Simulation summary

Calculations on a Mo-on-Te substitution in a-TeO (atomic ratio Te:O = 33.3:66.7) with HSE06 (remark: this method missed its lab check; a learned potential made the glass) yield a site-to-site standard deviation of the vertical transition level (+2 → +1) relative to the valence band maximum of 0.16 eV, a site-to-site standard deviation of the vertical transition level (+1 → +2) relative to the valence band maximum of 0.29 eV, a site-to-site standard deviation of the vertical transition level (0 → +1) relative to the valence band maximum of 0.23 eV and a site-to-site standard deviation of the vertical transition level (-1 → 0) relative to the valence band maximum of 0.11 eV. Calculations on a vacant O site in a-AlMgO (atomic ratio Al:Mg:O = 28.6:14.3:57.1) (⟨…⟩ over sites) with HSE06 (remark: this method missed its lab check; a learned potential made the glass) yield a vertical transition level (+1 → +2) relative to the valence band maximum of 1.39 eV, a vertical trap depth below the conduction band edge for q = +1 → +2 of 3.78 eV, a vertical transition level (+1 → 0) relative to the valence band maximum of 5.00 eV, a vertical trap depth below the conduction band edge for q = +1 → 0 of 0.18 eV, a vertical transition level (0 → +1) relative to the valence band maximum of 1.57 eV and a vertical trap depth below the conduction band edge for q = 0 → +1 of 3.60 eV.